DFT results

Q: What does PBEsol give for the Zn$_{\mathrm{Cd}}$ defect in hexagonal cadmium sulphide (1 of 18 replaced)?
A: The a is 4.099 angstrom, the c lattice constant is 6.676 angstrom, the mean dopant-site bond length (CN = 4) is 2.351 angstrom and the relative change in mean atomic volume is -1.332 %.

Q: What does PBE give for the Cd$_{\mathrm{Li}}$ defect (6-fold site) in Li$_2$NbSbO$_6$ in R3, #146 (1 of 8 replaced)?
A: The a is 5.265 angstrom, the c lattice constant is 13.89 angstrom, the mean dopant-site bond length (CN = 6) is 2.347 angstrom and the relative change in mean atomic volume is 3.657 %.